First-principles data

Q: What does HSE12 give for a neutral hafnium vacancy (site 1 of 2) in Hf3Zr4N7 (space group No. 12) (42-atom cell)?
A: The DOS within ~0.4 eV of EF is 0.232 states/eV per atom.